r²SCAN gives LuPd$_6$Zr (Fm$\bar{3}$m) a mass density of 11.57 g cm⁻³, a formation energy with respect to competing phases of 6 meV per atom, an E$_{coh}$ of 5.23 eV atom⁻¹ and an electronic DOS g(E$_F$) of 0.15 per eV per atom.

HSE predicts that LiAlSn3O8 (P63mc) has a cell volume per atom of 11.3 A^3/atom.